First-principles data

r2SCAN predicts that Sr2SiTe2Se2 [P21/m] has a ΔE_f of -1.41 eV/atom.
r2SCAN+rVV10 predicts that Mg3PON3 [Pmn21] has a ΔE_f of -1.57 eV/atom.
r2SCAN+rVV10 gives Hg7Cd8OsTe8Se8 [P1] a ΔE_f of -0.31 eV/atom.
r2SCAN+rVV10 predicts that Rb7NbAs4 [Pmn21] has a ΔE_f of -0.60 eV/atom.
r2SCAN predicts that La3Ag8Al3 [C2/m] has a ΔE_f of -0.31 eV/atom.
r2SCAN predicts that BeAl2GeN4 [I-42m] has a ΔE_f of -1.16 eV/atom.
r2SCAN+rVV10 predicts that Co2CuSnGe [P-6m2] has a ΔE_f of 0.11 eV/atom.
HSE06+D3 predicts that BaSb2F12 [P-1] has a ΔE_f of -2.77 eV/atom.